DFT results

| compound | space group | system | method | remark | result |
|---|---|---|---|---|---|
| rhombohedral Co2F3 | R-3c, #167 | - | r2SCAN+U | - | calculated least direct gap 1.47 eV |
| monoclinic KMo2Cl7 | C2, #5 | - | HSE06 hybrid DFT | - | calculated least direct gap 3.23 eV |
| Sr2Co2O5 | Pmc21 | - | a study of an altermagnet's splitting in HSE06 (with r2SCAN+U+rVV10's k-mesh correction) | from a coarse k-mesh | mean altermagnetic splitting in HSE06 0.012 eV |
| La4Mg2PdAl3 | Immm | - | r2SCAN meta-GGA | - | volume 28 Å³ per atom |
| Na8Li3Au5O8 | Pm | - | r2SCANh | - | volume 16 Å³ per atom |
| monoclinic Na2Mn(SO4)F2 | C2/c, #15 | - | r2SCAN meta-GGA | the magnetic order is undecided | largest atomic moment 4.16 μB; magnetisation 0.00 T; lead of parallel spins over the best other order 0.0 meV per magnetic atom |
| La2BrCl2 | C2/m | - | HSE06 hybrid DFT | - | calculated least direct gap 0.88 eV |
| hexagonal RbNa2Zn3As3 | P6_3/mcm, #193 | start: r²SCAN | GW (G₀W₀@r2SCAN) | - | calculated band gap 1.2 eV |